Simulation summary

| compound | system | theory | remark | net Cu loading per cycle at T = 300 °C [atoms/nm²] | net Cu loading per cycle at T = 400 °C [atoms/nm²] |
|---|---|---|---|---|---|
| Cu deposited on Cu(111) by thermal ALD, [Cu(iPr-amd)]2 dose followed by SiH$_4$ dose | doses: 10 Pa for 2 s then 100 Pa for 10 s, with 5 s purges, iPr-amd: N,N'-diisopropylacetamidinate | a mean-field microkinetic model on r²SCAN+rVV10//rev-vdW-DF2 (worse than guessing on published processes) | this model missed its lab check; the precursor already loosens a ligand as it lands; the model has no sink for the precursor's carbon, so any that stays limits growth; unlimited, CVD-like growth from an endless supply of gas, with solid SiC favoured | 110000 | 200000 |